Crystal; Symmetry; Functional; Result
orthorhombic TcRb5O4F2; Amm2; DFT (r2SCAN); "number of electrons in occupied 4p states per Rb atom 6.0; rubidium 4p band centre (filled states only, valence band top at zero) -12.14 eV; number of electrons in occupied 4d states per Tc atom 4.7; technetium 4d band centre (filled states only, valence band top at zero) -5.04 eV; number of electrons in occupied 2p states per O atom 5.0; oxygen 2p band centre (filled states only, valence band top at zero) -4.31 eV"
In3SnBi2; C2/c; r²SCAN+rVV10; "number of electrons in occupied 5s states per In atom 1.5; occupied In 5s band center relative to the Fermi level -4.57 eV; number of electrons in occupied 5p states per In atom 1.6; number of electrons in occupied 5s states per Sn atom 1.6; occupied Sn 5s band center relative to the Fermi level -6.69 eV; number of electrons in occupied 5p states per Sn atom 2.4"
triclinic C8H13Cl2N5O4Zn; P-1; r²SCAN+rVV10; "number of electrons in occupied 3d states per Zn atom 10; zinc 3d band centre (filled states only, valence band top at zero) -5.39 eV; number of electrons in occupied 2p states per C atom 2.3; carbon 2p band centre (filled states only, valence band top at zero) -6.07 eV; number of electrons in occupied 2p states per O atom 4.7; oxygen 2p band centre (filled states only, valence band top at zero) -4.36 eV"
Ba3Ge4Si2; C2/m; DFT (r2SCAN); "number of electrons in occupied 3p states per Si atom 3.1; occupied Si 3p band center relative to the Fermi level -3.25 eV"
monoclinic BaPb5S6 (barium lead sulfide); C2/m; r²SCAN+rVV10; "number of electrons in occupied 5p states per Ba atom 6.0; barium 5p band centre (filled states only, valence band top at zero) -12.41 eV; number of electrons in occupied 6s states per Pb atom 1.9; lead 6s band centre (filled states only, valence band top at zero) -7.05 eV; number of electrons in occupied 6p states per Pb atom 1.5; number of electrons in occupied 3p states per S atom 4.8"
monoclinic Fe2La2P2N; C2/m; DFT (r2SCAN); "number of electrons in occupied 3p states per P atom 3.8; occupied P 3p band center relative to the Fermi level -3.92 eV; number of electrons in occupied 2p states per N atom 4.1; occupied N 2p band center relative to the Fermi level -4.55 eV"
trigonal NaTl3Mo2O8 (sodium thallium molybdenum oxide); P-3m1; DFT (r2SCAN); "number of electrons in occupied 2p states per O atom 4.8; oxygen 2p band centre (filled states only, valence band top at zero) -2.33 eV"
orthorhombic In2PbTe2Se2; Cccm; r²SCAN+rVV10; "number of electrons in occupied 5s states per Te atom 1.7; tellurium 5s band centre (filled states only, valence band top at zero) -10.38 eV; number of electrons in occupied 5p states per Te atom 4.3; tellurium 5p band centre (filled states only, valence band top at zero) -1.81 eV; number of electrons in occupied 4p states per Se atom 4.6; selenium 4p band centre (filled states only, valence band top at zero) -1.94 eV"